Calculated properties

According to r2SCAN ΔSCF on r2SCAN+rVV10 geometries, a Si atom (in C4H12NSi; bonded to N and 2 C, and to O of the surface) of the adsorbed product of the step O-H* + SiMe2(NMe2)2 → O-SiMe2(NMe2)* + HNMe2 on amorphous SiO2 with 4.1 OH per nm² (coverage 0.69 per nm²) (remark: not checked against measurements; one small patch, and a learned potential made the glass; the surface is metastable, as it has a lower form; the product may have lower forms) has a Si 2p3/2 core-level shift relative to Si bonded to 2 N and 2 C in gas-phase SiMe2(NMe2)2 of 1.21 eV, an initial-state part of the Si 2p3/2 shift (relative to Si bonded to 2 N and 2 C in gaseous SiMe2(NMe2)2) of 1.62 eV and a final-state (screening) part of the Si 2p3/2 shift (relative to Si bonded to 2 N and 2 C in gaseous SiMe2(NMe2)2) of -0.41 eV.